DFT results

## a-Ti0.8Sr0.2O1.8/4H-SiC heterojunction
r2SCAN with hybrid band edges results
remark: a learned potential made the glass; this method failed a lab check: barrier for electrons
electron barrier: -0.172 eV

## Cmcm HfGe2(010) on Cmc21 Bi2GeO5(100)
r2SCAN+rVV10 with HSE06 band edges results
remark: this method failed a lab check: a barrier's change between two metals on one substrate
electron barrier: 0.66 eV

## NiSi2 (111)/ML BiOCl
r2SCAN+rVV10 with HSE06 band edges results
remark: this method failed a lab check: a barrier's change between two contacts, against spectra
electron barrier: -0.209 eV

## P4/mmm NbRu(101) on F-43m BAs(100)
r2SCAN+rVV10 with HSE06 band edges results
remark: this method failed a lab check: a barrier's change between two metals on one substrate
electron barrier: 1.39 eV
hole barrier: 0.37 eV

## monolayer BiOCl on PtTe2
r2SCAN+rVV10 with HSE06 band edges results
remark: this method failed a lab check: a barrier's change between two contacts, against spectra
electron barrier: -0.256 eV

## amorphous Ba0.6Al0.4O1.2 on Si
r2SCAN with hybrid band edges results
remark: a learned potential made the glass; this method failed its lab check
electron barrier: 1.59 eV

## Pnma Ir3Si4(100) on Pm-3m TlBr(100)
r2SCAN+rVV10 with HSE06 band edges results
remark: this method failed a lab check: a barrier's change between two metals on one substrate
electron barrier: 0.13 eV

## Rh/InGaAs2 (001)
r2SCAN with HSE06 band edges results
remark: this method failed a lab check: a barrier's change between two contacts on one III–V crystal; this method failed a lab check: a barrier's change between two nitrides or other such compounds on Si or Ge
electron barrier: 0.08 eV
hole barrier: 0.44 eV

## Al on InGaAs2(001)
r2SCAN with HSE06 band edges results
remark: this method failed a lab check: a barrier's change between two contacts on one III–V crystal; this method failed a lab check: a barrier's change between two nitrides or other such compounds on Si or Ge
electron barrier: -0.13 eV
hole barrier: 0.65 eV

## Ti3Ir/Cd2SeTe (001)
r2SCAN with HSE06 band edges results
remark: this method failed its lab check
electron barrier: -0.04 eV

## Ir (111) on a SiO2 (111) (α-cristobalite type) substrate
r2SCAN+rVV10 with HSE06 band edges results
electron barrier: 3.71 eV

## SrO (100) (Fm-3m) covered by SmRh (110) (Pm-3m)
r2SCAN+rVV10 with HSE06 band edges results
remark: this method failed a lab check: a barrier's change between two metals on one substrate; 4f levels left out
electron barrier: 1.35 eV

## CuTe/4H-SiC (000-1)
r2SCAN with HSE06 band edges results
remark: this method failed its lab check
electron barrier: 1.89 eV
hole barrier: 1.25 eV

## PbS (110) (Fm-3m) covered by CoGe2 (110) (Cmce)
r2SCAN+rVV10 with HSE06 band edges results
remark: this method failed a lab check: a barrier's change between two metals on one substrate
electron barrier: -0.09 eV

## LiF (100) (Fm-3m) covered by NbAs (001) (I4_1md)
r2SCAN+rVV10 with HSE06 band edges results
remark: this method failed a lab check: a barrier's change between two metals on one substrate
electron barrier: 7.00 eV
hole barrier: 4.85 eV

## amorphous Ti0.7Ta0.3O1.56N0.39 on GaN
r2SCAN with hybrid band edges results
remark: a learned potential made the glass; this method failed a lab check: barrier for electrons
electron barrier: 0.532 eV